| formula | space group | case | theory | remark | result |
|---|---|---|---|---|---|
| Li2SiS3 | Cc | - | TASK | - | calculated energy band gap 4.67 eV |
| La2Al2Se3S | Pm | - | r²SCAN | - | volume 23.8 Å^3/atom |
| Cd3 Hg2 S4 Se1 | R3m, rhombohedral | +3% biaxial strain in the (0001) plane, other dimensions held | Stillinger-Weber (force field) | - | lowest zone-center optical phonon frequency (negative if imaginary) 38.17 cm-1 |
| Cu1 Ge1 Ti2 | P4/mmm, tetragonal | +1% biaxial strain in the (001) plane, other dimensions held | LDA (VWN) | - | electronic density of states near the Fermi level (within about 0.2 eV) 1.036 states/eV per atom; ⟨v$_F$⟩ 2.500 10⁵ m/s |
| Al1 Be1 Sc1 Se4 | I-4, tetragonal | - | GGA-PBEsol | doubtful | directionally averaged hole effective mass (harmonic mean) 2.679 m₀ |
| C3 Si2 | I-4m2, tetragonal | at 5 GPa | GFN1-xTB (tight binding) | - | volume 9.8 Å^3/atom |
| MnPtCu2 | I4/mmm | - | LDA | - | calculated energy band gap 0.00 eV |
| N1 Si1 Zr2 | R-3m, rhombohedral | - | LDA | without LO-TO splitting | highest Γ-point phonon frequency 545 cm-1 |
| Cu2AgZn | P4/mmm | - | HSE | - | lowest zone-center optical phonon frequency (negative if imaginary) 118.4 cm-1 |
| Cs4 Cu4 Se1 Te3 | Cm, monoclinic | - | r²SCAN | - | volume 41.1 Å^3/atom |
| ordered NbSe$_{0.5}$S$_{1.5}$ | P-3m1, trigonal | - | LDA | - | electronic density of states near the Fermi level (within about 0.4 eV) 0.540 states/eV per atom |
| VAu3 | I4/mmm | - | r2SCAN+rVV10 | not the ground state | net magnetic moment μ 0.65 μ_B/atom |
| Ta1 W5 | P-3m1, trigonal | - | LAK | - | heat of formation -0.06 eV/atom |
| Ca1 O6 Os1 Ru1 | P312, trigonal | - | evGW0@r2SCAN | - | calculated energy band gap 0.48 eV |
| BaTiN2 | P4/nmm | - | PET-OMat-S (machine-learned potential) | - | lowest zone-center optical phonon frequency (negative if imaginary) 79.21 cm-1; directionally averaged lattice thermal conductivity κ$_L$ at 300 K 6.546 W/(m·K); lattice contribution to the thermal conductivity normal to the c axis at 300 K 7.563 W/(m·K); κ$_L$,c(300 K) 4.513 W/(m·K); average κ$_L$ at 300 K (isotopically pure) 6.583 W/(m·K) |
| CdHfN2 | P3m1 | - | HISS | - | calculated E$_g$ (direct) 2.952 eV; directionally averaged hole effective mass (harmonic mean) 0.436 m₀; Voigt–Reuss–Hill shear modulus 75.39 GPa; Young's modulus (Voigt–Reuss–Hill average) 200.2 GPa; elastic stiffness c11 356.4 GPa; elastic stiffness c12 123.7 GPa |